DFT results

With r²SCAN+U, we obtain for hexagonal V$_3$Mn$_2$O$_8$ [P6$_3$, No. 173] a formation energy of -2.34 eV/atom.

Calculations on the rhombohedral Ta$_4$Li$_2$O$_{11}$ (10-11) surface [R-3c, No. 167] with DFT-r2SCAN yield a surface energy of 1.19 J/m2.

With DFT-r2SCAN, we obtain for hexagonal Hf$_3$GeC$_2$ [P6$_3$/mmc, No. 194] a bulk modulus of 185 GPa.

Calculations on tetragonal CdLiCsTe$_2$ [I-4m2, No. 119] with DFT-HSE06 yield a calculated band gap of 2.42 eV.